Computed values

C_O-H complex near the a-Al2O3/a-InGa3Zn2O8 interface, depth in a-InGa3Zn2O8 = 5.9 Å, relative to interface 1 by r2SCAN meta-GGA (remark: one site in one model; one charge is only metastable; the glass itself may hold the carrier; the passivant doesn't stay bonded at the defect; includes a wider rearrangement of the stack; an unsure charge correction; its depth differs with its charge; the same calculation in HSE06 missed its lab check) → (+7/+5) charge transition level above the VBM of amorphous InGa3Zn2O8 2.11 eV